According to DFT-r2SCAN, interstitial H in amorphous In-Sn oxide (In:Sn = 9:1) (charge -1, as a hydroxyl whose O is bonded to In at 2.17 Å, In at 2.19 Å, with the next O 1.85 Å from H) (remark: a learned potential made the glass; this method's wavenumbers just missed their lab check) has a harmonic O–H bond-stretching wavenumber of 3401 cm⁻¹, an interatomic distance of the O–H bond of 0.981 Å and a Bader charge of H of 0.61 e.

According to DFT-r2SCAN, a-In-Sb-O (In:Sb = 5:1) containing an H_i defect (charge -1, hydroxyl O bonded to In at 2.12 and 2.28 Å, next O at 1.81 Å from H) (remark: a learned potential made the glass; this method's wavenumbers just missed their lab check) has a harmonic O–H bond-stretching wavenumber of 3427 cm⁻¹, an interatomic distance of the O–H bond of 0.980 Å and a Bader charge of H of 0.59 e.

At the DFT-r2SCAN level, interstitial H in amorphous SnO2 (charge +1, as a hydroxyl whose O is bonded to Sn at 2.03 Å, Sn at 2.06 Å, with the next O 1.58 Å from H) (remark: a learned potential made the glass; this method's wavenumbers just missed their lab check) shows a harmonic O–H bond-stretching wavenumber of 2748 cm⁻¹, an interatomic distance of the O–H bond of 1.014 Å and a Bader charge of H of 0.64 e.

At the DFT-r2SCAN level, a-In-Zn-O (In:Zn = 1:5) containing an H_i defect (charge +1, hydroxyl O bonded to Zn at 2.04, 2.13 and 2.17 Å, next O at 2.28 Å from H) (remark: a learned potential made the glass; this method's wavenumbers just missed their lab check) shows a harmonic O–H bond-stretching wavenumber of 3581 cm⁻¹, an interatomic distance of the O–H bond of 0.975 Å and a Bader charge of H of 0.57 e.